RbKNa2Bi2Si2O7(CO3)2 (space group P1); r²SCAN+rVV10; formation energy: -2.09 eV per atom
Hf2Zr3Ge5 (space group Pnma); DFT (r2SCAN); magnetic moment: 0.00 μB per atom
Ni5Pt10CuZn3Al (space group Pm); DFT (r2SCAN); shear modulus: 83 GPa; Young's modulus: 221 GPa
LuSc3As4 (space group Pm-3m); DFT (r2SCAN); density: 5.97 g/cm³; energy above competing phases: 14 meV/atom; cohesive energy: 5.08 eV/atom; states at Fermi level: 0.10 per eV per atom
V2RuB2 (space group Pmmn); DFT (PBEsol); bulk modulus: 293 GPa
Sr6AlZr2Ge2TaO18 (space group I4/m); DFT (r2SCAN); density: 6.11 g/cm³; energy above competing phases: 8 meV/atom; cohesive energy: 6.24 eV/atom
Nb2Se(001) surface (space group P4/ncc); r²SCAN+rVV10; surface energy: 0.21 J/m²
NbNF (space group Imma); DFT (r2SCAN); shear modulus: 57 GPa; Young's modulus: 146 GPa
V7S8 (space group C2/m), (11-1) surface; DFT (r2SCAN); adsorption energy of whole N2 in r2SCAN: -1.23 eV
Nb3Ir5 (space group P4/mmm); DFT (r2SCAN); formation energy: -0.60 eV per atom
WTcIr2 (space group Cmcm); DFT (r2SCAN); magnetic moment: 0.00 μB per atom
ordered Cd0.5Zn0.5In2Se4 (space group F-43m); r²SCAN+rVV10; magnetic moment: 0.00 μB per atom
CsOs16Si14Sb2 (space group P4/mmm); DFT (r2SCAN); magnetic moment: 0.00 μB per atom
ordered Mn3Fe2Ge2.5Si0.5 (space group Amm2), double counting: fixed, kelvin: 600; r²SCAN+DMFT at 600 K with a fixed double counting; magnetic ions' share of the states at the poorer edge of the gap by DMFT, taken as 0 if there is no gap or a wide band sets it: 0.00 %
CaLaAsTe (space group R3m); r²SCAN+rVV10; magnetic moment: 0.00 μB per atom
CoRhAl2 (space group Fm-3m); r²SCAN+rVV10; density: 7.24 g/cm³; cohesive energy: 5.40 eV/atom; states at Fermi level: 0.243 per eV per atom